At the RPBE level, an adsorbed Mo monomer on compressively strained Ti(0001) (3%, biaxial) (remark: the same calculation in r2SCAN+rVV10 missed its lab check on metal adatoms; probably depends on the cell's size; functionals disagree on its spin; the clean slab's structure differs between functionals) shows an energy change on adsorbing an isolated atom on the surface (negative if bound) of -4.302 eV. At the r2SCAN level, cleavage fracture on (10-11) planes in LiNbO3 [R3c] (LiNbO3-type structure, corrugated cut with sides interlocking by 0.60 Å, O outermost on both sides) (remark: not checked against measurements; this cut was chosen for its relaxed work, and a flat one may break fewer bonds) shows a critical cleavage stress σ_c for rigid separation of 27.2 GPa and an opening displacement at peak traction of 0.66 Å.